DFT-HSE06 gives the K(i) defect in FeSi-type RuSi (P2_13) (remark: the guest may have taken a host atom's site) a nearest-neighbour K–Ru distance, charge state +1 of 2.44 Å and a nearest-neighbour K–Ru distance, charge state 0 of 2.44 Å.